K2SnGeCl6 (Pm), -1.5% biaxial strain in the (100) plane | LAK | electron effective mass m* 1.79 m_e
HfVO4 (I-4m2), ferromagnetic (101) sheets with alternating magnetization | PBEsol | magnetic moment per atom 0.00 μ_B/atom
Zr2Cd (I4/mmm) | MACE-MPA-0 (machine-learned potential) | ΔH_f -0.13 eV/atom
Sc3AlC (Pm-3m), cell parameters taken from Ti3AlC | revPBE | theoretical band-gap energy 0.00 eV
SrSnO3 (Imma) | PBEsol | ε_s 19.1; vs experimental value: SrSnO3 (perovskite, Pnma): static permittivity = 18 (ceramic, 293 K, at 1 MHz)
Li2SrTaNbO7 (P4/mmm) | PBEsol | lattice constant a 3.947 Å | c 18.08 Å | calculated density 5.746 g cm⁻³ | mean NN distance 2.029 Å
Nb4AlTe8 (F-43m), biaxial ε_∥ = +3%, (111) plane | optB88-vdW | volume 28.8 Å³/atom
Bi2Te2S, ultrathin sheet | PW91 | theoretical band-gap energy 0.94 eV